Simulation summary

Compound	Space group	Theory	Remark	ΔHf [eV/atom]
BaCdH₄F₈	F222, orthorhombic	PBEsol	-	-2.27
Gd₂Ni₈SiGe	Immm, orthorhombic	PBEsol	-	-0.58
Nb₃WPt₈	Immm, orthorhombic	TM	doubtful: it includes the strain energy of another functional's geometry	-0.53
Ca2NiAu3Ga4	P-4m2	OFR2	doubtful: it includes the strain energy of another functional's geometry	-0.54
Pb₈Si₇C	R3m, rhombohedral	PBEsol	-	0.61
Pd2NiSn4	C2/m	PBEsol	-	-0.39
ZrCu2Sb	P63/mmc	r²SCAN	-	-0.20
Zr₃Fe₂Cu	Cmmm, orthorhombic	LDA	doubtful: it includes the strain energy of another functional's geometry	-0.22